DFT results

At the r2SCAN+rVV10 level, the reaction Se-Se + CH3OH → Se-OCH3 + H-Se of one molecule with one Se-Se bond in GeSe2 in the amorphous state (at one 2.35 Å bond picked as typical, with the attacked Se bonded to 1 Se and 1 Ge, and the leaving Se to 1 Se and 1 Ge at an angle of 100° to the bond, before the molecule comes) (remark: a learned potential made the glass) shows a Bader charge on the attacked Se atom of -0.22 e and a partial charge (Bader) on the leaving Se of -0.22 e.